DFT results

Compound & Space group & Method & Volume [Å³ per atom] \\
\hline
B1 Ga5 N6 & P3m1, no. 156 & r²SCAN & 10 \\